Computed values

chalcopyrite CdSnSb2 (-1.5% biaxial strain in the (001) plane) was studied in PET-MAD-S 1.6 (machine-learned potential), where its volume equals 34.5 Å^3/atom.

Within MACE-MPA-0 (machine-learned potential), orthorhombic ordered PtGe0.5Si0.5 (Pmc2_1) is found to have a volume of 16.0 Å^3/atom.